[DFT (r2SCAN)] rhombohedral Co3Fe4Mn (R-3m): lattice parameter a = 8.038 Å, c = 4.948 Å
[DFT (r2SCAN)] trigonal Mo2Nb2P7Ta3 (P3m1): lattice parameter a = 3.297 Å, c = 22.96 Å
[hybrid DFT (HSE06)] RbIn4I5 (I4/m): lattice parameter a = 11.26 Å, c = 7.125 Å, mass density = 4.335 g/cm3, mean NN distance = 3.490 Å, minimum distance between any two atoms = 3.472 Å
[hybrid DFT (HSE06)] K2PdH3Br (Amm2): lattice parameter a = 3.960 Å, unit-cell edge length b = 9.450 Å, c = 7.448 Å, mass density = 3.188 g/cm3, mean NN distance = 2.080 Å, mean nearest-neighbour distance of Br = 2.591 Å